Simulation summary

1. Mo atom dissolved interstitially in amorphous CaMgSi2O6, charge +1, mean over cells' lowest sites: r2SCAN (remark: this method missed its lab check; a learned potential made the glass) nearest-neighbor distance of Mo 2.01 angstrom